Computed values

a C dangling bond (backed by three Si) near the interface of nitrided SiO2 on the polar faces of 4H-SiC, 1.0 Å into the 4H-SiC from interface 2, the C face, (000-1), of 4H-SiC against nitrided SiO2
functional: DFT-HSE06
remark: one site in one model; this method missed its lab check
isotropic C-13 hyperfine coupling of the atom with the largest spin density, charge state 0: 108.4 MHz